DFT results

Sn₂Sc₂Ca₂O in No. 139 by r2SCAN -> electric field gradient Vzz at Ca 0.70 ×10²¹ V/m², Ca quadrupolar asymmetry parameter ηQ 0.00, magnitude of e²qQ/h at the Ca site 0.694 MHz, highest Ca NQR frequency 0.149 MHz, electric field gradient Vzz at Sc -1.68 ×10²¹ V/m², Sc quadrupolar asymmetry parameter ηQ 0.55
Ba5Sb2O2 in P4/mmm by r2SCAN+rVV10 -> electric field gradient Vzz at O -0.89 ×10²¹ V/m², O quadrupolar asymmetry parameter ηQ 0.00, magnitude of e²qQ/h at the O site 0.549 MHz, highest O NQR frequency 0.165 MHz
VBaS₃ in No. 36 by r2SCAN -> electric field gradient Vzz at Ba 4.14 ×10²¹ V/m², Ba quadrupolar asymmetry parameter ηQ 0.93, magnitude of e²qQ/h at the Ba site 23.6 MHz, highest Ba NQR frequency 13.4 MHz, electric field gradient Vzz at V 9.00 ×10²¹ V/m², V quadrupolar asymmetry parameter ηQ 0.06
Pd₆RhFe in No. 123 by r2SCAN -> electric field gradient Vzz at Fe -2.44 ×10²¹ V/m², Fe quadrupolar asymmetry parameter ηQ 0.00, electric field gradient Vzz at Rh -0.52 ×10²¹ V/m², Rh quadrupolar asymmetry parameter ηQ 0.00
Mo₂Zr₄C₃P₃ in No. 15 by r2SCAN -> electric field gradient Vzz at Mo 1.75 ×10²¹ V/m², Mo quadrupolar asymmetry parameter ηQ 0.66, magnitude of e²qQ/h at the Mo site 0.933 MHz, highest Mo NQR frequency 0.261 MHz
K₂CaC₂O₆ in No. 166 by r2SCAN -> electric field gradient Vzz at K 2.26 ×10²¹ V/m², K quadrupolar asymmetry parameter ηQ 0.00, magnitude of e²qQ/h at the K site 3.30 MHz, highest K NQR frequency 1.65 MHz, electric field gradient Vzz at Ca 0.00 ×10²¹ V/m², electric field gradient Vzz at C 3.12 ×10²¹ V/m²
Y₂SmTl₃Se₆ in No. 12 by r2SCAN+rVV10 -> electric field gradient Vzz at Y 0.63 ×10²¹ V/m², Y quadrupolar asymmetry parameter ηQ 0.26
RuYF₆ in No. 148 by r2SCAN -> electric field gradient Vzz at F 11.9 ×10²¹ V/m², F quadrupolar asymmetry parameter ηQ 0.11
SeI₂Cl₆ in No. 15 by r2SCAN+rVV10 -> electric field gradient Vzz at Se -12.5 ×10²¹ V/m², Se quadrupolar asymmetry parameter ηQ 0.76, electric field gradient Vzz at I 188 ×10²¹ V/m², I quadrupolar asymmetry parameter ηQ 0.05, magnitude of e²qQ/h at the I site 3119 MHz, highest I NQR frequency 935 MHz
PdRuCaSi₂ in No. 119 by r2SCAN -> electric field gradient Vzz at Si -2.06 ×10²¹ V/m², Si quadrupolar asymmetry parameter ηQ 0.05
MgSc₂YN in No. 123 by r2SCAN -> electric field gradient Vzz at Mg -0.11 ×10²¹ V/m², Mg quadrupolar asymmetry parameter ηQ 0.00, magnitude of e²qQ/h at the Mg site 0.511 MHz, highest Mg NQR frequency 0.153 MHz, electric field gradient Vzz at N -0.14 ×10²¹ V/m², N quadrupolar asymmetry parameter ηQ 0.00
NbCe₆O₁₂ in No. 148 by r2SCAN+U -> electric field gradient Vzz at Nb 8.30 ×10²¹ V/m², Nb quadrupolar asymmetry parameter ηQ 0.00, magnitude of e²qQ/h at the Nb site 64.2 MHz, highest Nb NQR frequency 10.7 MHz
Ac₂H₄Se in No. 166 by r2SCAN -> electric field gradient Vzz at Ac 12.8 ×10²¹ V/m², Ac quadrupolar asymmetry parameter ηQ 0.00, electric field gradient Vzz at Se 0.59 ×10²¹ V/m², Se quadrupolar asymmetry parameter ηQ 0.00
Ba(OH)Br in Pnma by r2SCAN -> electric field gradient Vzz at Br -3.00 ×10²¹ V/m², Br quadrupolar asymmetry parameter ηQ 0.78, magnitude of e²qQ/h at the Br site 22.4 MHz, highest Br NQR frequency 12.3 MHz
Al₄CoZr in No. 51 by r2SCAN -> electric field gradient Vzz at Zr 6.48 ×10²¹ V/m², Zr quadrupolar asymmetry parameter ηQ 0.42, magnitude of e²qQ/h at the Zr site 27.6 MHz, highest Zr NQR frequency 8.02 MHz, electric field gradient Vzz at Co -2.43 ×10²¹ V/m², Co quadrupolar asymmetry parameter ηQ 0.86
SnThK₂Te₄ in No. 10 by r2SCAN+rVV10 -> electric field gradient Vzz at Th -13.3 ×10²¹ V/m², Th quadrupolar asymmetry parameter ηQ 0.58, magnitude of e²qQ/h at the Th site 1001 MHz, highest Th NQR frequency 284 MHz, electric field gradient Vzz at Sn 3.43 ×10²¹ V/m², Sn quadrupolar asymmetry parameter ηQ 0.01